Q: What does r2SCAN+rVV10 give for an antipolar Pbca Hf0.5Zr0.5O2 (001) slab in vacuum (6 cation layers) (indexed on a 10.0 × 5.2 × 5.1 Å cell, Hf and Zr in alternate planes, bare, doped with 2 Y for Hf and 1 O vacancy per 53 Å² cell, dopants in the second cation layer) (remark: not checked against measurements; includes a lasting rearrangement of the host)?
A: The mean change on doping in the bond vectors of cation layer 1 (counted from the face near the dopants) is 0.94 Å, the mean change on doping in the bond vectors of cation layer 2 (counted from the face near the dopants) is 0.90 Å, the mean change on doping in the bond vectors of cation layer 3 (counted from the face near the dopants) is 0.36 Å, the mean change on doping in the bond vectors of cation layer 4 (counted from the face near the dopants) is 0.06 Å, the mean change on doping in the bond vectors of cation layer 5 (counted from the face near the dopants) is 0.02 Å and the mean change on doping in the bond vectors of cation layer 6 (counted from the face near the dopants) is 0.01 Å.